Computed values

compound; case; functional; remark; result
the reaction HCHO* → HCO* + H* on Mo(110) precovered with 6.2 I per nm²; 1.12 nm² cell; harmonic transition-state theory on optB88-vdW//rev-vdW-DF2; the same calculation in rev-vdW-DF2 missed its lab check on clean surfaces' barriers; "200 °C forward rate constant, log10(k/s⁻¹) 9.5; 300 °C forward rate constant, log10(k/s⁻¹) 10.1; 400 °C forward rate constant, log10(k/s⁻¹) 10.6; 300 °C reverse rate constant per site at unit coverages, log10(k/s⁻¹) 4.6"
dissociation step *RhCl(CO)2 → *RhCl(CO) + *CO on H/Rh(211) with 11.2 H atoms per nm² already on the surface; A = 1.07 nm²; harmonic transition-state theory on r²SCAN+rVV10//rev-vdW-DF2; "the same calculation in rev-vdW-DF2 missed its lab check on clean surfaces' barriers; the barrier may be too high, as the path starts above the reactants' lowest state; the slab's lower magnetic state isn't used; may be too fast, as any rise to the separated fragments isn't counted"; "200 °C forward rate constant, log10(k/s⁻¹) 10.2; 300 °C forward rate constant, log10(k/s⁻¹) 10.7; 400 °C forward rate constant, log10(k/s⁻¹) 11.0"
decomposition of CH3OH* to CH2OH* + H* over Ir(111) in the presence of coadsorbed cyclopentadienyl (Cp) at 1.9 nm⁻²; A = 1.61 nm²; harmonic transition-state theory on r²SCAN+rVV10//rev-vdW-DF2; "the same calculation in rev-vdW-DF2 missed its lab check on clean surfaces' barriers; the layer has a lower arrangement that the search missed"; "200 °C forward rate constant, log10(k/s⁻¹) 5.8; 300 °C forward rate constant, log10(k/s⁻¹) 6.8; 400 °C forward rate constant, log10(k/s⁻¹) 7.5; 300 °C reverse rate constant per site at unit coverages, log10(k/s⁻¹) 4.2"
reaction Ru(chd)(CO)3* → Ru(CO)3* + chd* on Ru(0001) precovered with 3.8 CO per nm²; 1.59 nm² cell, chd: 1,3-cyclohexadiene; harmonic transition-state theory on RPBE//rev-vdW-DF2; "only an estimate, as no saddle converged; may be too fast, as any rise to the separated fragments isn't counted"; "200 °C forward rate constant, log10(k/s⁻¹) -11.0; 300 °C forward rate constant, log10(k/s⁻¹) -6.7; 400 °C forward rate constant, log10(k/s⁻¹) -3.7; log10 of the reactive sticking coefficient at 300 °C, neglecting site blocking by the layer -20.7"
Al(CH3CH(CH2)CH3)3* → Al(CH3CH(CH2)CH3)2* + CH3CH(CH2)CH3* on Al/Ni-terminated NiAl(110) with 7.3 CO nm⁻² preadsorbed; A = 1.64 nm²; harmonic transition-state theory on rev-vdW-DF2; "this method missed its lab check on clean surfaces' barriers; it may split as it lands; the barrier may be far too high, as the top wasn't joined to the reactant; no saddle, as the path falls straight to the products; may be too fast, as any rise to the separated fragments isn't counted"; "200 °C forward rate constant, log10(k/s⁻¹) 3.0; 300 °C forward rate constant, log10(k/s⁻¹) 4.4; 400 °C forward rate constant, log10(k/s⁻¹) 5.4"
the reaction SiHI2* → SiHI* + I* on Co/Si-terminated CoSi2(110); -; harmonic transition-state theory on rev-vdW-DF2; this method missed its lab check on barriers; "200 °C forward rate constant, log10(k/s⁻¹) 11.9; 300 °C forward rate constant, log10(k/s⁻¹) 12.0; 400 °C forward rate constant, log10(k/s⁻¹) 12.1; 300 °C reverse rate constant per site at unit coverages, log10(k/s⁻¹) 9.7"